Calculations on Cl segregated at the Σ9 (114)[1-10] symmetric tilt grain boundary in fcc Ir (Ir-site substitution, d = 2.5 Å from the GB plane, GB area per solute 1.25 nm²) with r²SCAN (remark: this method missed its lab check) yield a segregation energy relative to a substitutional site in bulk Ir (negative = favorable segregation) of -1.79 eV.